DFT results

Compound; Space group; Case; Method; Density of states within about 0.4 eV of the Fermi level [states/eV per atom]; Spin polarisation near the Fermi level [%]; Net spin moment of the cell [μB]; Largest spin moment on one atom [μB]
Ru3Ir2Co; P-3m1; Pt substituting for Ir, 25% Pt; TM; 1.129; -7.22; 2.616; 1.438